Simulation summary

α-Al2O3 in R-3c, C on O's site next to Cl on O's site, charge 0, spin 1/2, about C1 symmetry, nucleus: Cl with 4 Al at 2.15 to 2.28 Å, part of the defect, 2.62 Å from the atom with the most spin
functional: DD-PBE0 on HSE06 geometries
remark: the isotropic part lacks core polarization
³⁵Cl isotropic HFCC: 60.2 MHz
A_aniso(³⁵Cl) (A∥ = A_iso + 2A_aniso): 6.94 MHz